Calculated properties

Within harmonic transition-state theory on rev-vdW-DF2, CH3CH2CH3(a) → CH3CH2CH2(a) + H(a) on the Al-terminated (110) face of Al3Ta (remark: this method missed its lab check on barriers) is found to have a log10(k_f/s⁻¹) at 200 °C of -4.0, a log10(k_f/s⁻¹) at 300 °C of -1.3, a log10(k_f/s⁻¹) at 400 °C of 0.6, a log10 of the reverse rate constant in s⁻¹ at 300 °C, per site at unit coverages of 3.7 and a base-10 logarithm of the reactive sticking coefficient at 300 °C of -13.9.
Within r2SCAN, C on Si's site next to C on Si's site in alpha-quartz SiO2 [P3221] (charge +1, C1 symmetry, local vibrational mode: the 4th highest of 5) (remark: may lie within the host's longitudinal optical band) is found to have a fraction of the mode's kinetic energy on the defect C atom that is closer to its nearest O of 0.45, a fractional contribution to the kinetic energy of the mode from one oxygen atom located 1.33 Å from the defect carbon of 0.19, a fractional contribution to the kinetic energy of the mode from one oxygen atom located 1.34 Å from the defect carbon of 0.05 and an angle between the c axis and the displacement of the defect C atom with the shorter nearest-O distance of 75 deg.
Within r²SCAN+rVV10, HfO2:Y,F (antipolar Pbca, Y = 12.5% of cations, F = 6.25% of anions) (fully relaxed Hf28Y4O60F4 supercell, one special quasi-random structure) is found to have an effective CN of Y of 6.9, a d_mean(Y), bond length of 2.264 Å, an effective CN of Hf of 6.8, a d_mean(Hf), bond length of 2.133 Å, an effective CN of O of 3.4 and a d_mean(O), bond length of 2.139 Å.
The adsorbed product of the step O-Mg(C5H5)* + H2O → O-Mg(OH)* + CpH (earlier: MgCp2 binds at O-H and loses Cp as CpH) on amorphous InGaZnO4 with a surface OH density of 6.9 nm⁻² (adsorbed at an areal density of 0.86/nm²) was studied in r²SCAN on r²SCAN+rVV10 geometries (remark: one small patch, and a learned potential made the glass; the surface is metastable, as it has a lower form; the product may have lower forms), where its change in vacuum level on adsorption (after minus before) equals -0.22 eV.
Within RPBE//rev-vdW-DF2, the reaction NH* + O* → OH* + N* on Si-terminated MnP-type RhSi(011) (axes b < a < c) (remark: a lower minimum lies just before the saddle) is found to have an E_act vs. separately adsorbed reactants of 0.00 eV.
Within r2SCAN, regular Al-O bond near the a-HfO2/a-Al2O3 interface (0.3 Å into the amorphous Al2O3 from interface 2, total charge 0, reaction: among the atoms of Al-O + H2, a step that breaks H-H and forms Hf-H, Hf-H and O-H) (remark: one path at one site in one model; not checked against measurements) is found to have an energy change from the isolated neutral site and gaseous H2 to the initial state of 0.57 eV and a final-state energy relative to the isolated neutral site and gas-phase H2 of 1.55 eV.
Within HISS, an O vacancy near the interface of SiO2 on Si(001) under 1.5% biaxial compression (2.7 Å deep in amorphous SiO2 measured from interface 1, site bonded to 2 Si atoms, Fermi level at the VBM of Si, O2 molecules as reservoir) (remark: one site in one model; not checked against measurements) is found to have an E_form(q = 0) of 5.80 eV.
Within rev-vdW-DF2, CH3 adsorbed on Hf/N-terminated HfN(100) (remark: this method missed its lab check on binding energies; the program warned about an electronic state) is found to have a ΔG of adsorption at 200 °C and a pressure of 10 Pa, harmonic adsorbate model of -1.36 eV, a ΔG of adsorption at 300 °C and a pressure of 10 Pa, harmonic adsorbate model of -1.14 eV and a ΔG of adsorption at 400 °C and a pressure of 10 Pa, harmonic adsorbate model of -0.92 eV.
Randomly distributed substitutional Si on Hf sites in Hf2Si (dihafnium silicide) [I4/mcm] (defect-to-lattice-site ratio 6.2:100, corresponding to 9% of the hafnium positions) was studied in r²SCAN on PBEsol geometries, where its approximate Hf share of the projected DOS at the Fermi level equals 92 % and its approximate Si share of the projected DOS at the Fermi level equals 8 %.
Within PBE0-D3(BJ)//ωB97X-D3(BJ), the gas-phase dissociation IrCp(C2H4)(CO) → IrCp(CO) + C2H4 (remark: not checked against measurements; a ground state's spin is unsure) is found to have a ΔE_diss(0 K) of 2.71 eV.
Within r²SCAN with semicore states, an O atom (bonded to 3 In and 1 Zn at 2.12 to 2.23 Å) in amorphous In-Ga-Zn-O (In:Ga:Zn = 3:1:1) (pristine, quenched model 1) (remark: such values missed their lab check; a learned potential made the glass) is found to have a ¹⁷O NMR quadrupolar coupling parameter C_Q of -2.04 MHz.
Within r²SCAN+rVV10//rev-vdW-DF2, CH3CH(CH)CH3 on the γ-TiAl(110) surface terminated by Al (remark: the same calculation in rev-vdW-DF2 missed its lab check; the slab's lower magnetic state isn't used) is found to have an E_form using CH4 gas and H2 gas as references of 2.72 eV.
Within r²SCAN+rVV10, polar orthorhombic (Pca21) Hf0.5Zr0.5O2 with Ge on 6.25% of the cation sites ((001) film at -3% biaxial strain, one quasi-random Hf15Zr15Ge2O64 cell, lowest unconstrained path found for polarization reversal in 32 formula units) (remark: not checked against measurements) is found to have a ferroelectric switching barrier of 22.2 meV per formula unit.
The band of the Hf-N stretch of NH bonded to Hf and Si (mixed with the skeletal bend at Si bonded to N and three Si; one mode per cell) at the reacting site after the step N-H* + HfCl4 → N-HfCl3* + HCl on dimerized Si(100)-(2×1) slab with one Si–NH2 and one Si–H bond per dimer (all Si–NH2 on the same side of the row) (in-plane cell area of 1.2 nm²) was studied in PBEsol (remark: not checked against measurements; the product may have lower forms), where its I_IR per cell (E ⊥ surface) equals 0.1 km/mol.
CH3C(O)CHC(CH2)O(a) → CH3C(O)CHC(CH)O(a) + H(a) on the Si-terminated (111) face of CoSi2 was studied in rev-vdW-DF2 (remark: the surface itself rearranges), where its carbon-hydrogen distance in the activated complex (bond being broken) equals 1.48 Å, its magnitude of the TS imaginary frequency with the slab atoms held fixed equals 910 1/cm, its total net Bader charge of the adsorbed species in the TS geometry equals -2.03 e and its zero-point energy correction to the forward activation energy equals -0.19 eV.
the step in which adsorbed C2H5 and adsorbed O react to give adsorbed CH3CH and adsorbed OH on Ru(10-11) was studied in harmonic transition-state theory on r²SCAN+rVV10//rev-vdW-DF2 (remark: the same calculation in rev-vdW-DF2 missed its lab check on barriers), where its log10 of the forward rate coefficient in s⁻¹ per surface site at 200 °C, for unit coverages of the reactants equals 0.8, its log10 of the forward rate coefficient in s⁻¹ per surface site at 300 °C, for unit coverages of the reactants equals 3.0, its log10 of the forward rate coefficient in s⁻¹ per surface site at 400 °C, for unit coverages of the reactants equals 4.5 and its log10 of the reverse rate constant in s⁻¹ at 300 °C, per site at unit coverages equals 2.8.
Within r2SCAN, Al-doped Cu Σ5 (310)[001] symmetric tilt grain boundary (fcc) (most open Cu substitutional site, solute coverage 1/0.81 nm⁻²) (remark: this method missed its lab check) is found to have a segregation energy relative to a substitutional site in bulk Cu (negative = favorable segregation) of -0.19 eV.
Within r2SCAN, PdSe (palladium(II) selenide) [P42/m] (cell and coordinates from the r²SCAN meta-GGA) (remark: its Fermi surface is small, so slight doping could change this greatly; it has a gap, or nearly one, in some functional, so may be no metal) is found to have a ballistic conductance per unit area across the (001) plane of 0.0179 ×10¹⁵ S/m², a ballistic conductance per unit area across the (100) plane of 0.0160 ×10¹⁵ S/m², a ballistic conductance per unit area across the (110) plane of 0.0160 ×10¹⁵ S/m², a ballistic conductance per unit area across the (101) plane of 0.0165 ×10¹⁵ S/m² and a ballistic conductance per unit area across the (111) plane of 0.0162 ×10¹⁵ S/m².
the N_O defect in a-In-Ga-Zn-O with a cation ratio of In:Ga:Zn = 1:2:1 (charge -1, as a nitride ion, with N bonded to Ga at 1.83 Å, Ga at 1.86 Å, In at 2.05 Å) was studied in r2SCAN (remark: a learned potential made the glass), where its highest harmonic frequency from a partial Hessian of the defect atoms only equals 789 1/cm and its Bader charge q_Bader of that N equals -1.61 e.
Within r²SCAN+rVV10//rev-vdW-DF2, the MoBr4/HCOOH process for Mo, MoBr4(g) + 2 HCOOH(g) → Mo(s) + 2 CO2(g) + 4 HBr(g) (remark: this method missed its lab check, putting depositions too far uphill) is found to have a ΔE_rxn (electronic) of 1.37 eV, a Gibbs free energy of reaction at 200 °C and 1 bar partial pressure of each gas of -0.71 eV, a Gibbs free energy of reaction at 300 °C and 1 bar partial pressure of each gas of -1.05 eV and a Gibbs free energy of reaction at 400 °C and 1 bar partial pressure of each gas of -1.40 eV.
Within r²SCAN ΔSCF on r²SCAN+rVV10 geometries, a C atom (bonded to 2 O and C, and to O of the surface) of intact adsorbed acetic acid on bare, unpassivated (-111) surface of the monoclinic polymorph of HfO2 (adsorbed at an areal density of 0.76/nm²) (remark: its lab check passed, but had no case like this; at best metastable, as a reacted form is lower) is found to have a C 1s binding energy (referenced to the vacuum level of the adsorbate-free surface, calibrated to one measured line) of 294.36 eV.
The reaction AlI2* + F* + HI(g) → AlI3* + HF(g) at a top Al atom (originally bonded to 4 F and 2 O) on amorphous AlOF (in a rebuilt form of the surface, 1.39 nm² cell) was studied in RPBE//r²SCAN+rVV10 (remark: not checked against measurements; a state may be metastable; one site of one small amorphous model), where its ligand-uptake reaction energy equals 1.78 eV.
Within binary-encounter-Bethe (BEB) theory on Hartree-Fock orbitals with an ωB97M-V threshold, gaseous In(EtCp)Me (name: (ethylcyclopentadienyl)(methyl)indium) (remark: not checked against measurements) is found to have an electron collisional ionisation rate coefficient in a Maxwellian plasma with kT_e = 2 eV of 1.6e-15 m³/s, an electron collisional ionisation rate coefficient in a Maxwellian plasma with kT_e = 3 eV of 8.5e-15 m³/s, an electron collisional ionisation rate coefficient in a Maxwellian plasma with kT_e = 5 eV of 4.1e-14 m³/s and an electron collisional ionisation rate coefficient in a Maxwellian plasma with kT_e = 10 eV of 1.8e-13 m³/s.
gaseous CoS⁻ (quintet, anion of: cobalt monosulfide) was studied in ωB97X-D3(BJ) (remark: a ground state's spin is unsure), where its Co-S internuclear distance equals 2.054 Å.